First-principles data

Q: What does HSEsol give for the (010) face of CuGe2As3 in #9 (slab thickness = 11.9 Å)?
A: The ionization potential is 4.76 eV.

Q: What does HSE06+D3 give for a free-standing 2D crystal of ScInS3 in #11 (layer count 2)?
A: The ionization potential is 7.10 eV.

Q: What does HISS give for the (100) face of Mn2ZrWO8 in #65 (slab thickness = 9.7 Å) (remark: not the ground state)?
A: The ionization potential is 6.81 eV.

Task: estimate the vdW-DF3-opt2 result for the (100) face of Sr2Ca2SbBiO in #107 (slab thickness = 4.8 Å).
Answer: ionization potential 3.30 eV

Q: What does mBEEF give for a free-standing 2D crystal of In2ZrI6 in #148 (layer count 4)?
A: The ionization potential is 5.97 eV.

Q: What does MVS give for the (11-20) surface of Ca2Au2AsSb in P3m1 (6.8 Å film)?
A: The ionization potential is 4.70 eV.

Q: What does HISS give for the (010) face of CuHgInTe3 in #8 (slab thickness = 4.4 Å)?
A: The ionization potential is 5.56 eV.

Q: What does DFT-PBEsol give for the (010) surface of Pb5S3Te2 in R-3m (4.3 Å film)?
A: The ionization potential is 4.67 eV.

Q: What does BEEF-vdW give for a (010) thin film of Bi5Sb7 (t_film ≈ 13 Å, surface ∥ parent {11-20}_hex, P replacing the outermost Sb)?
A: The ionization potential is 4.83 eV.

Q: What does DFT-HSE06 give for the (010) face of Sr2GdO4 in #55 (slab thickness = 10.0 Å)?
A: The ionization potential is 4.54 eV.

Task: estimate the DFT-HSE06 result for the (010) face of ordered Ga0.75Al0.25As0.5Sb0.5 in #8 (slab thickness = 6.3 Å).
Answer: ionization potential 5.26 eV

Q: What does HSE06+D3 give for a free-standing 2D crystal of NbS2Br2 in #12 (layer count 2)?
A: The ionization potential is 6.24 eV.

Task: estimate the DFT-r2SCAN result for the (100) surface of Na2CdGeO4 in I-4 (10.3 Å film).
Answer: ionization potential 6.33 eV

Task: estimate the DFT-HSE06 result for the (100) surface of LiCdPSe4 in I-4 (15.4 Å film).
Answer: ionization potential 6.50 eV

Q: What does DFT-r2SCAN give for the (110) surface of CaZnP in C2/m (3.7 Å film)?
A: The ionization potential is 4.26 eV.

Task: estimate the DFT-r2SCAN result for the (100) surface of In5P4As in I-4 (14.0 Å film).
Answer: ionization potential 4.70 eV